Computed values

Sc4AlN2S (space group P-6m2, #187) | r2SCAN | n(S 3p) per atom summed over filled states 4.8 | barycentre of the filled part of the S 3p band referenced to the Fermi energy -4.73 eV
C12H16N2O4 (space group P21/c) | r²SCAN+rVV10 | n(C 2p) per atom summed over filled states 2.7 | centroid of the occupied C 2p PDOS (E_VBM = 0) -4.67 eV | n(H 1s) per atom summed over filled states 0.6 | centroid of the occupied H 1s PDOS (E_VBM = 0) -5.41 eV | n(O 2p) per atom summed over filled states 4.8 | centroid of the occupied O 2p PDOS (E_VBM = 0) -2.92 eV
Ti2TaIr3 (space group Pmma) | r2SCAN | n(Ti 3d) per atom summed over filled states 2.8 | barycentre of the filled part of the Ti 3d band referenced to the Fermi energy -2.72 eV | n(Ta 5d) per atom summed over filled states 3.9 | barycentre of the filled part of the Ta 5d band referenced to the Fermi energy -3.18 eV | n(Ir 5d) per atom summed over filled states 7.9 | barycentre of the filled part of the Ir 5d band referenced to the Fermi energy -3.53 eV
Tl2CrO4 (space group Pnma, #62) | r2SCAN | n(O 2p) per atom summed over filled states 4.7 | centroid of the occupied O 2p PDOS (E_VBM = 0) -2.40 eV
C8H16N2O8S2 (space group P-1, #2) | r²SCAN+rVV10 | n(C 2p) per atom summed over filled states 2.3 | centroid of the occupied C 2p PDOS (E_VBM = 0) -5.80 eV | n(H 1s) per atom summed over filled states 0.6 | centroid of the occupied H 1s PDOS (E_VBM = 0) -6.57 eV | n(O 2p) per atom summed over filled states 4.7 | centroid of the occupied O 2p PDOS (E_VBM = 0) -3.79 eV
alpha-Cu2As2O7 | r2SCAN | n(Cu 3d) per atom summed over filled states 9.2 | centroid of the occupied Cu 3d PDOS (E_VBM = 0) -1.87 eV | n(As 4s) per atom summed over filled states 0.5 | centroid of the occupied As 4s PDOS (E_VBM = 0) -9.86 eV | n(As 4p) per atom summed over filled states 1.2 | centroid of the occupied As 4p PDOS (E_VBM = 0) -5.86 eV
La2AgGaS5 (space group Cmc2_1, #36) | r2SCAN | n(Ag 4d) per atom summed over filled states 9.9 | centroid of the occupied Ag 4d PDOS (E_VBM = 0) -2.79 eV | n(La 5d) per atom summed over filled states 1.7 | n(La 4f) per atom summed over filled states 0.2 | centroid of the occupied La 4f PDOS (E_VBM = 0) -1.56 eV | n(Ga 4s) per atom summed over filled states 1.0
C9H7NS2 (space group P2_1/c, #14) | r²SCAN+rVV10 | n(S 3p) per atom summed over filled states 4.1 | centroid of the occupied S 3p PDOS (E_VBM = 0) -2.75 eV
TaRu6In5 (space group Cmmm, #65) | r2SCAN | n(Ta 5d) per atom summed over filled states 3.6 | barycentre of the filled part of the Ta 5d band referenced to the Fermi energy -2.84 eV | n(Ru 4d) per atom summed over filled states 7.5 | barycentre of the filled part of the Ru 4d band referenced to the Fermi energy -1.80 eV | n(In 5s) per atom summed over filled states 0.9 | barycentre of the filled part of the In 5s band referenced to the Fermi energy -6.50 eV
Na5EuTaAs4 (space group Cc, #9) | r²SCAN+rVV10 | n(As 4p) per atom summed over filled states 4.2 | centroid of the occupied As 4p PDOS (E_VBM = 0) -2.44 eV
Ca3UP4 (space group P2/c, #13) | r2SCAN | n(U 6d) per atom summed over filled states 3.1 | n(U 5f) per atom summed over filled states 2.7 | centroid of the occupied U 5f PDOS (E_VBM = 0) -0.53 eV | n(P 3p) per atom summed over filled states 4.2 | centroid of the occupied P 3p PDOS (E_VBM = 0) -1.13 eV
GeBr2 (space group Cmce, #64) | r²SCAN+rVV10 | n(Ge 4s) per atom summed over filled states 2.0 | centroid of the occupied Ge 4s PDOS (E_VBM = 0) -6.17 eV | n(Ge 4p) per atom summed over filled states 1.6 | n(Br 4p) per atom summed over filled states 5.2 | centroid of the occupied Br 4p PDOS (E_VBM = 0) -2.43 eV